Computed values

Q: What does transition-state theory on HSE06-D3(BJ)//r2SCAN+rVV10 give for the reaction OH* + CF3C2H4SH → C3H4F3S* + H2O on SiOCH, modeled as methylated amorphous SiO2 with 2.8 Si-CH3 and 1.4 OH per nm² (1.45 nm² cell, gas at 10 Pa) (remark: r2SCAN+rVV10 missed its lab check on sticking probabilities; one patch of a glass that a learned potential made; the slab may have a lower form)?
A: The log10 of the net rate per site in s⁻¹, ignoring competing reactions (150 °C) is -13.2, the log10 of the net rate per site in s⁻¹, ignoring competing reactions (250 °C) is -10.9, the log10 of the net rate per site in s⁻¹, ignoring competing reactions (350 °C) is -9.4 and the log10 of the net rate per site in s⁻¹, ignoring competing reactions (450 °C) is -8.3.